Calculated properties

We ran r²SCAN on CaZnLaAg intermetallic (P4mm, tetragonal) and found that its c-axis resistivity scaling figure of merit (ρ0λ) is 37.40 10⁻¹⁶ Ω m².
When CuAl2-type Ta₂Ni is calculated with r²SCAN, the c-axis resistivity scaling figure of merit (ρ0λ) is 9.068 10⁻¹⁶ Ω m².